Calculated properties

compound; space group; system; theory; remark; smallest first-neighbour distance of niobium [angstrom]; longest Nb bond length in the first coordination shell [angstrom]
NbAlSr2O6; P4/mmm, #123; under biaxial strain of -0.8% in the (001) plane; DFT-LDA; doubtful; 1.929; 1.947